DFT results

Task: estimate the Boltzmann equation in r2SCAN+U result for Li6Mg7Ni12O27Ta2 (No. 164) (temperature: 300) (remark: without scattering by spins).
Answer: mean lattice thermal conductivity in r2SCAN+U at 300 K 7.00 W/(m K), lattice thermal conductivity in its worst direction at 300 K by the Boltzmann equation in r2SCAN+U 6.29 W/(m K) and ratio of the best direction's lattice thermal conductivity to the worst's at 300 K by the Boltzmann equation in r2SCAN+U 1.34

Task: estimate the r2SCAN+rVV10 result for BrDyI3In (No. 2).
Answer: volume 40 Å³ per atom

Task: estimate the PBEsol result for AgCu3P8 (No. 14).
Answer: formation energy -0.1 eV per atom

Task: estimate the HSE06 with spin-orbit coupling result for OTl2 (No. 227).
Answer: excess of the least direct gap over the band gap by HSE06 with spin-orbit coupling 0.36 eV and narrowing of HSE06's band gap by spin-orbit coupling 0.09 eV

Task: estimate the r²SCAN result for Al4Be24Co4FeRuSi2 (No. 156).
Answer: magnetic moment 0.0 μB per atom

Q: What does r2SCAN, with a whole hole give for magnesite (CMgO3) (element: C, hole: whole)?
A: The first inflection of the C K edge with a whole hole is 289.1 eV, the first peak of the C K edge with a whole hole is 289.5 eV, the cross-section at the first peak of the C K edge with a whole hole is 9.800 Mb and the tallest peak of the C K edge with a whole hole is 289.5 eV.

Q: What does r²SCAN give for Mg3O8Sc4 (No. 166)?
A: The formation energy is -3.2 eV per atom.

Q: What does r²SCAN give for Ta6AlSn (Pm-3)?
A: The formation energy is -0.1 eV per atom.

Q: What does r²SCAN give for monoclinic NbO4Tb?
A: The bulk modulus is 152 GPa.

Task: estimate the Boltzmann equation in the hybrid HSE06 result for calcite-type BGaO3 (temperature: 300).
Answer: mean lattice thermal conductivity at 300 K by the Boltzmann equation in HSE06 15.62 W/(m K), lattice thermal conductivity in HSE06 at 300 K in the worst direction 15.5 W/(m K), ratio of the best direction's lattice thermal conductivity to the worst's at 300 K by the Boltzmann equation in HSE06 1.02, mean width of the phonons, as a share of their frequency, at 300 K by the Boltzmann equation in HSE06 1.16 % and share of the lattice thermal conductivity that is tunnelling between modes at 300 K by the Boltzmann equation in HSE06 2.58 %

Q: What does r²SCAN give for SeSi3 (No. 63) (carriers: holes, per-atom: 0.1)?
A: The superconducting temperature with 0.1 holes per atom in r2SCAN is 2.3 K, the superconducting temperature by anisotropic theory with 0.1 holes per atom in r2SCAN is 7.3 K, the electron-phonon coupling λ with 0.1 holes per atom in r2SCAN is 0.52 and the logarithmic mean energy of the phonons that couple with 0.1 holes per atom in r2SCAN is 18.3 meV.

Task: estimate the r²SCAN result for Al12Hf8Ta5Ti3 (No. 183).
Answer: bulk modulus 140 GPa

Q: What does a photodiode's simulation (drift-diffusion, with HSE06's gap and AMSET on r2SCAN's bands) give for AsCdGaS (No. 24)?
A: The photodiode bandwidth is 53.32 GHz, the bandwidth-efficiency product is 50.85 GHz, the saturation current density is 8237.7 A/cm² and the quantum efficiency at 530 nm is 95 %.

Task: estimate the PBEsol result for AsNbO5 (No. 2) (compare: structure).
Answer: volume in PBEsol 10.58 Å³ per atom and formation energy in PBEsol -1.917 eV per atom

Task: estimate the r2SCAN+rVV10 result for MgGa2Si2As4 (C2/m).
Answer: shear modulus 33 GPa and Young's modulus 83 GPa

Task: estimate the r²SCAN result for the (312) C3Si4 surface (No. 199) (remark: may be polar).
Answer: surface energy 2.1 J/m²